Formula  Method  Shortest adsorbate-to-substrate N–Mo bond distance [Å]  r(N–H) within the adsorbate [Å]  d(N–N) in the adsorbate [Å]
NH2NH adsorbed on Mo(321)  rev-vdW-DF2  2.17  1.03  1.46